At the ωB97M-V/SMD//B3LYP-D4 level, SiGe oxide etching by aqueous HF plus H3O⁺ (cluster Ge(OH)2F-OSiH3, Ge-O bond broken) (reactants plus 3 explicit H2O, preformed etchant complex conc. 1 M, associative mechanism) (remark: this method missed its lab check; in ωB97M-V/SMD it lies below a neighboring minimum, so is no barrier from that side) shows a G_rel of the Ge–F bond-forming, H-transfer transition state TS1 (25 °C, zero at separated reactants) of 28.1 kJ mol⁻¹, a ΔG‡(TS2, H transfer) measured from the separated reactants at 25 °C of 13.5 kJ mol⁻¹ and a free energy ΔG at 25 °C of transition state 5 (transfer of hydrogen) relative to the free reactants of 12.8 kJ mol⁻¹.
At the ωB97M-V/SMD//B3LYP-D4 level, the wet-etch step in which aqueous H2PO4⁻ breaks the Si-O bond of the SiO2 cluster model Si(OSiH3)F2-OSiH3 (associative attack at 1 molar etchant, with 3 more water molecules included explicitly) (remark: this method missed its lab check; in ωB97M-V/SMD it lies below a neighboring minimum, so is no barrier from that side) shows a Gibbs free energy of the first transition state (Si-O bond formation) relative to the separated reactants at 25 °C of 18.0 kJ mol⁻¹, a relative Gibbs energy of the third transition state (hydrogen transfer, 25 °C, separated reactants = 0) of 33.7 kJ mol⁻¹ and a TS4 Gibbs energy ΔG referenced to the separate reactants at 25 °C (transfer of hydrogen) of 30.9 kJ mol⁻¹.